DFT results

RPBE predicts that scandium aluminate (C2/m) has a conduction-band effective mass of 1.43 m0. PBE predicts that Mg4 O7 Zn3 (R-3m) has a conduction-band effective mass of 0.33 m0. PBE predicts that Ag2 Nb1 O6 Ta1 (R3) (+2.4% biaxial strain in the (0001) plane) has a conduction-band effective mass of 0.73 m0. r2SCAN+D3(BJ) predicts that Ga2 S1 Se1 (R3m) has a conduction-band effective mass of 0.40 m0. MS2 predicts that a 2D sheet of Ga1 In1 S1 Se1 (-0.5% biaxial strain in its plane) has a conduction-band effective mass of 0.22 m0. PBE gives B3 In1 N4 (P-43m) a conduction-band effective mass of 0.89 m0. PBE gives As3 Ga5 P2 (I-4m2) (-1% uniaxial strain along [100]) a conduction-band effective mass of 0.05 m0. PBEsol predicts that ScIn2GaO6 (R3) (-0.75% biaxial strain in the (0001) plane) has a conduction-band effective mass of 0.28 m0. MS2 gives Al5 As6 In1 (P3m1) (+1.2% shear strain between [1-100] and [11-20]) (remark: doubtful) a conduction-band effective mass of 0.33 m0. PBEsol gives Pb3ZrTi2O9 (Pm) (+3% shear strain between [100] and [010]) (remark: doubtful) a conduction-band effective mass of 0.93 m0. PBE gives cubic potassium hexabromoplatinate (Fm-3m) (+3.6% shear strain between [110] and [001]) (remark: doubtful: the differences between the cells may be largely numerical noise or rounding) a conduction-band effective mass of 0.51 m0. PBE+D3 gives rock-salt silver(I) chloride (+4.5% shear strain between [001] and [110]) a conduction-band effective mass of 0.27 m0. As measured, unstrained AgCl (Fm-3m) has an electron mass of 0.41 m_e (polaron). PBE predicts that CdBe4S4Te (R3m) has a conduction-band effective mass of 0.42 m0. PBE predicts that Al2 As1 Sb1 (P-4m2) has a conduction-band effective mass of 0.11 m0. PBE+D3(BJ) gives Ga2 Se1 Te1 (P3m1) (at 2 GPa) (remark: doubtful) a conduction-band effective mass of 0.07 m0. r²SCAN gives CdZn2Se3 (P3m1) (+1.5% uniaxial strain along [11-20]) a conduction-band effective mass of 0.12 m0. PBEsol+D3 predicts that Au1 Bi1 S1 Se1 (R3m) (at 3 GPa) has a conduction-band effective mass of 0.20 m0. PBEsol gives β-lithium aluminium hydride (+2% uniaxial strain along [001], other dimensions held) a conduction-band effective mass of 0.49 m0. PBE+D3(BJ) gives zinc hexafluorostannate (Pm) (+1% biaxial strain in the (100) plane) a conduction-band effective mass of 0.48 m0. PBE gives C8 Ge1 Si7 (Pm) (remark: doubtful) a conduction-band effective mass of 0.36 m0. r²SCAN gives Li1 Na1 O2 (P63/mmc) a conduction-band effective mass of 1.22 m0. PBEsol gives Hf1 O8 Zr3 (Pmm2) a conduction-band effective mass of 0.79 m0. r2SCAN+D3(BJ) gives rhombohedral CsGeBr3 (R3m) (+1.5% shear strain between [0001] and [11-20]) a conduction-band effective mass of 0.14 m0. GLLB-SC gives a sheet of SnMgO2 (+1% biaxial strain in its plane) (remark: doubtful) a conduction-band effective mass of 0.77 m0.